formula; symmetry; system; method; remark; result
TaTiCo2; P4/mmm; (1,1) superlattice; DFT (PBEsol); -; "ρ_calc 10.79 g/cm³; nearest-neighbor distance averaged over all atoms 2.588 Å; unit cell dimension a 4.230 Å; c-axis length 2.982 Å; mean bond length at the Ti site for 8-fold coordination 2.588 Å; mean bond length at the Ta site for 8-fold coordination 2.588 Å"
YPd2SiP; I4mm; -; DFT (r2SCAN); -; atomic volume 17 Å³/atom
ordered Rb0.5K0.5CuC2; P-4m2; (1,1) superlattice; hybrid DFT (HSE06); -; atomic volume 25 Å³/atom
CdHgOTe; P-4; 2 + 2 superlattice; DFT (PBEsol); -; atomic volume 24 Å³/atom
Ga2TeSe; -; sheet, two layers, turned 180°, Se over Te; DFT (r2SCAN); doubtful; electron affinity χ 3.6 eV
ordered Cs0.5Rb0.5HTe; Pm; (1,1) superlattice; hybrid DFT (HSE06); -; calculated bandgap 3.3 eV
ordered Cs0.5Rb0.5ZnSb0.5P0.5; P3m1; (1,1) superlattice; SCAN+rVV10; doubtful: it includes the strain energy of another functional's geometry; formation enthalpy -0.4 eV per atom
PdRhAl4; P4/nmm; 2 + 2 superlattice; DFT (PBEsol); -; atomic volume 17 Å³/atom